DFT results

[r2SCAN+U+rVV10] BaCrSn2F8 (space group P-1): absolute local spin moment on Cr including SOC = 2.97 μ_B
[r2SCAN+rVV10] Na3MnPu2Te6 (space group C2/m): absolute local spin moment on Mn including SOC = 4.47 μ_B, absolute local spin moment on Pu including SOC = 4.58 μ_B, net μ_spin (SOC) = 13.76 μB per formula unit
[r2SCAN+rVV10] Ti2SbTe2 (space group R-3m): absolute local spin moment on Ti including SOC = 0.46 μ_B
[r2SCAN+rVV10] RbPuSn2Br8 (space group P-1): absolute local spin moment on Pu including SOC = 4.62 μ_B, net μ_spin (SOC) = 4.86 μB per formula unit
[r2SCAN+U] Sr2PbPuO6 (space group P21/c): absolute local spin moment on Pu including SOC = 2.05 μ_B
[r2SCAN+U] Ca2NiTa2O8 (space group C2/c): absolute local spin moment on Ni including SOC = 1.73 μ_B, net μ_spin (SOC) = 2.00 μB per formula unit
[r²SCAN] Ca2PtScO6 (space group P21/c): absolute local spin moment on Pt including SOC = 0.00 μ_B, net μ_spin (SOC) = 0.00 μB per formula unit
[r²SCAN] TaMnCoIr (space group Pmmm): absolute local spin moment on Mn including SOC = 3.78 μ_B, absolute local spin moment on Co including SOC = 1.70 μ_B, absolute local spin moment on Ir including SOC = 0.41 μ_B, net μ_spin (SOC) = 5.73 μB per formula unit
[r2SCAN+rVV10] UAsTe (space group P4/nmm): absolute local spin moment on U including SOC = 2.24 μ_B, net μ_spin (SOC) = 2.42 μB per formula unit
[r²SCAN] TiCo2Ir (space group P4/mmm): absolute local spin moment on Ti including SOC = 0.44 μ_B, absolute local spin moment on Co including SOC = 1.66 μ_B, absolute local spin moment on Ir including SOC = 0.24 μ_B, net μ_spin (SOC) = 2.78 μB per formula unit
[r²SCAN] EuMg2OsH8 (space group P-3m1): absolute local spin moment on Eu including SOC = 6.75 μ_B, net μ_spin (SOC) = 6.98 μB per formula unit
[r2SCAN+U] CaBi2MnO6 (space group R3): absolute local spin moment on Mn including SOC = 2.63 μ_B
[r2SCAN+U] Na2NpF6 (space group P321): absolute local spin moment on Np including SOC = 2.47 μ_B
[r2SCAN+U] Na2UV2O6 (space group C2/m): absolute local spin moment on U including SOC = 1.01 μ_B, absolute local spin moment on V including SOC = 1.84 μ_B, net μ_spin (SOC) = 5.93 μB per formula unit
[r2SCAN+U] Ce4AmO9 (space group Imm2): absolute local spin moment on Am including SOC = 5.09 μ_B, net μ_spin (SOC) = 6.78 μB per formula unit
[r²SCAN] PdSbO4 (space group P2/c): absolute local spin moment on Pd including SOC = 0.54 μ_B